Calculated properties

r²SCAN+D3(BJ)-ATM run on Sc5PdGa4 intermetallic [P4/mmm, no. 123], neutral Ga vacancy defect (v_{Ga}) (8-fold site), supercell size: 40 atoms finished: near-Fermi-level density of states (DOS, window half-width ≈ 0.4 eV) = 0.526 states/eV per atom